Relaxed structures from a DFT study of the etch step *Ga + *NH2 + HF(g) + HF(g) → *Ga-F + HF(g) + NH3(g) (HF turning NH2 into NH3, with a second HF as the proton's relay) on GaN(0001), with NH2 on three in four of the top Ga atoms and NH3 on the rest

They can include metastable forms and reference structures, such as a clean host or a free molecule. Learned potentials proposed many of the starting structures, and made any amorphous part.

A slab (FGa48H34N59), relaxed in r2SCAN+rVV10 with the first 57 atoms held:
142
Lattice="11.0056 0 0 -5.5028 9.5311 0 0 0 30" pbc="T T F"
H 1.828 0.011 6
H -0.904 1.588 6
H 1.828 3.165 6
H 7.331 3.188 6
H 4.598 4.766 6
H 7.33 6.342 6
H 1.828 6.365 6
H -0.904 7.942 6
H 1.828 9.52 6
N 7.339 0.003 7.02
N 4.586 1.588 6.954
N 10.085 1.588 7.02
N 1.836 3.18 7.02
N 7.339 3.174 7.02
N -0.917 4.766 6.954
N 4.582 4.766 7.02
N -3.667 6.357 7.02
N 1.836 6.351 7.02
N -0.921 7.943 7.02
N 4.586 7.943 6.954
N -3.667 9.528 7.02
Ga 3.708 0.068 7.603
Ga 0.917 1.588 7.64
Ga 6.342 1.589 7.604
Ga 3.708 3.109 7.604
Ga -1.795 3.245 7.604
Ga 0.839 4.766 7.604
Ga 6.42 4.766 7.64
Ga -1.795 6.286 7.603
Ga 3.708 6.422 7.604
Ga 0.917 7.943 7.64
Ga 6.342 7.943 7.603
Ga 3.708 9.463 7.604
N 3.668 0 9.56
N 9.171 0 9.56
N 0.917 1.589 9.56
N 6.42 1.589 9.56
N -1.834 3.177 9.56
N 3.668 3.177 9.56
N 0.917 4.766 9.56
N 6.42 4.766 9.56
N -1.834 6.354 9.56
N 3.668 6.354 9.56
N -4.586 7.943 9.56
N 0.917 7.943 9.56
Ga 1.834 0 10.198
Ga 7.337 0 10.198
Ga -0.917 1.589 10.198
Ga 4.586 1.589 10.198
Ga 1.834 3.177 10.198
Ga 7.337 3.177 10.198
Ga -0.917 4.766 10.198
Ga 4.586 4.766 10.198
Ga -3.669 6.354 10.198
Ga 1.834 6.354 10.198
Ga -0.917 7.943 10.198
Ga 4.586 7.943 10.198
N 1.834 0.005 12.141
N -0.913 1.583 12.141
N 4.586 1.592 12.143
N 1.828 3.172 12.139
N 7.338 3.183 12.138
N -0.918 4.762 12.146
N 4.591 4.765 12.137
N 1.833 6.356 12.135
N 7.332 6.353 12.14
N -0.914 7.941 12.145
N 4.587 7.944 12.147
N 1.832 9.53 12.136
Ga 3.667 0.004 12.778
Ga 9.165 0.003 12.79
Ga 0.916 1.587 12.81
Ga 6.425 1.593 12.782
Ga 3.662 3.185 12.782
Ga 9.171 3.165 12.788
Ga 0.923 4.766 12.784
Ga 6.42 4.765 12.805
Ga -1.842 6.349 12.776
Ga 3.668 6.349 12.781
Ga -4.58 7.947 12.791
Ga 0.926 7.943 12.791
N 3.678 0.003 14.732
N 6.429 1.597 14.718
N 3.658 3.187 14.72
N 9.176 3.158 14.732
N 0.924 4.77 14.725
N 6.421 4.77 14.743
N -1.843 6.348 14.73
N 3.66 6.347 14.718
N 0.924 7.945 14.733
N -4.576 7.953 14.737
N 3.651 9.529 14.736
N 0.918 1.584 14.75
Ga 4.595 1.608 15.294
Ga -0.914 4.755 15.289
Ga -0.911 7.935 15.286
Ga 4.582 7.934 15.292
Ga 1.846 0.011 15.417
Ga 7.329 0.008 15.41
Ga 10.095 1.569 15.414
Ga 1.827 3.178 15.403
Ga 7.341 3.187 15.403
Ga 4.586 4.766 15.396
Ga 1.834 6.359 15.405
Ga 7.323 6.357 15.415
F -0.913 7.893 17.136
N 2.088 0.122 17.303
N 7.144 0.112 17.31
N 10.13 1.337 17.313
N 4.601 1.713 17.279
N 1.693 3.202 17.313
N 7.459 3.24 17.313
N -0.93 4.679 17.286
N 4.589 4.679 17.308
N 1.917 6.407 17.314
N 7.206 6.382 17.319
N 4.592 7.909 17.28
H 4.591 2.721 17.534
H 3.752 1.247 17.625
H 5.451 1.265 17.64
H 1.813 2.231 17.61
H 7.414 2.27 17.632
H -1.791 4.167 17.562
H -0.079 4.163 17.576
H 5.378 5.231 17.641
H 3.737 7.43 17.6
H 5.434 7.396 17.586
H -2.755 8.948 17.619
H 4.623 8.901 17.58
H 0.939 8.973 17.61
H 9.282 1.698 17.741
H -0.129 1.894 17.719
H 2.496 3.67 17.724
H 6.611 3.652 17.695
H 3.782 5.19 17.663
H 1.686 5.5 17.71
H 7.482 5.484 17.707
H -0.93 5.615 17.685
H 1.203 7.036 17.669
H -3.147 7.054 17.709
H 2.48 9.417 17.83
H 1.242 0.014 17.851

A slab (FGa48H34N59), relaxed in r2SCAN+rVV10 with the first 57 atoms held:
142
Lattice="11.0056 0 0 -5.5028 9.5311 0 0 0 30" pbc="T T F"
H 1.828 0.011 6
H -0.904 1.588 6
H 1.828 3.165 6
H 7.331 3.188 6
H 4.598 4.766 6
H 7.33 6.342 6
H 1.828 6.365 6
H -0.904 7.942 6
H 1.828 9.52 6
N 7.339 0.003 7.02
N 4.586 1.588 6.954
N 10.085 1.588 7.02
N 1.836 3.18 7.02
N 7.339 3.174 7.02
N -0.917 4.766 6.954
N 4.582 4.766 7.02
N -3.667 6.357 7.02
N 1.836 6.351 7.02
N -0.921 7.943 7.02
N 4.586 7.943 6.954
N -3.667 9.528 7.02
Ga 3.708 0.068 7.603
Ga 0.917 1.588 7.64
Ga 6.342 1.589 7.604
Ga 3.708 3.109 7.604
Ga -1.795 3.245 7.604
Ga 0.839 4.766 7.604
Ga 6.42 4.766 7.64
Ga -1.795 6.286 7.603
Ga 3.708 6.422 7.604
Ga 0.917 7.943 7.64
Ga 6.342 7.943 7.603
Ga 3.708 9.463 7.604
N 3.668 0 9.56
N 9.171 0 9.56
N 0.917 1.589 9.56
N 6.42 1.589 9.56
N -1.834 3.177 9.56
N 3.668 3.177 9.56
N 0.917 4.766 9.56
N 6.42 4.766 9.56
N -1.834 6.354 9.56
N 3.668 6.354 9.56
N -4.586 7.943 9.56
N 0.917 7.943 9.56
Ga 1.834 0 10.198
Ga 7.337 0 10.198
Ga -0.917 1.589 10.198
Ga 4.586 1.589 10.198
Ga 1.834 3.177 10.198
Ga 7.337 3.177 10.198
Ga -0.917 4.766 10.198
Ga 4.586 4.766 10.198
Ga -3.669 6.354 10.198
Ga 1.834 6.354 10.198
Ga -0.917 7.943 10.198
Ga 4.586 7.943 10.198
N 1.833 0.007 12.139
N -0.912 1.586 12.141
N 4.582 1.591 12.146
N 1.827 3.176 12.141
N 7.338 3.182 12.14
N -0.916 4.763 12.147
N 4.59 4.762 12.138
N 7.334 6.349 12.137
N 1.835 6.357 12.137
N -0.915 7.942 12.135
N 4.589 7.941 12.143
N 1.832 9.529 12.145
Ga 9.176 0 12.778
Ga 0.917 1.59 12.81
Ga 6.42 1.598 12.775
Ga 3.658 3.184 12.788
Ga 9.172 3.17 12.791
Ga 0.923 4.77 12.79
Ga 6.42 4.766 12.805
Ga 3.67 6.347 12.782
Ga -1.838 6.357 12.781
Ga -4.576 7.944 12.782
Ga 0.913 7.935 12.79
Ga -1.837 9.525 12.784
N 6.42 1.6 14.729
N 3.65 3.182 14.732
N 9.176 3.163 14.737
N 0.924 4.781 14.737
N 6.423 4.762 14.743
N 3.671 6.342 14.718
N -1.837 6.365 14.717
N -4.571 7.946 14.72
N 0.915 7.936 14.733
N -1.833 9.523 14.726
N 3.666 9.521 14.732
N 0.912 1.59 14.75
Ga 4.575 1.591 15.289
Ga -0.923 4.773 15.292
Ga 4.598 7.925 15.294
Ga 1.825 9.53 15.285
Ga 1.839 0.005 15.404
Ga 10.092 1.573 15.417
Ga 1.814 3.181 15.415
Ga 7.346 3.187 15.414
Ga 4.592 4.757 15.404
Ga -3.668 6.352 15.395
Ga 1.845 6.357 15.409
Ga -0.913 7.94 15.406
F 7.298 0.025 17.136
N 1.93 0.113 17.314
N 10.069 1.308 17.303
N 4.518 1.64 17.286
N 1.594 3.266 17.313
N 7.427 3.277 17.319
N 4.583 4.629 17.313
N -0.955 4.775 17.28
N 7.26 6.397 17.307
N 2.028 6.468 17.309
N -0.914 7.841 17.315
N 4.69 7.869 17.279
H 5.569 7.374 17.531
H 1.028 0.493 17.61
H 9.129 1.092 17.621
H 3.644 1.163 17.574
H 4.509 2.641 17.564
H -1.821 4.3 17.583
H -0.111 4.253 17.582
H 3.762 5.149 17.633
H 7.344 5.438 17.643
H -0.945 5.755 17.601
H 1.82 7.418 17.605
H 3.879 7.357 17.643
H 4.711 8.838 17.624
H 5.328 1.169 17.683
H 1.712 2.344 17.722
H 7.679 2.375 17.71
H 6.512 3.49 17.705
H 2.321 3.831 17.742
H 5.361 5.163 17.693
H -2.898 6.841 17.657
H -0.006 8.125 17.668
H -1.571 8.503 17.716
H -3.565 8.716 17.727
H -0.602 2.094 17.848
H 1.398 5.871 17.831
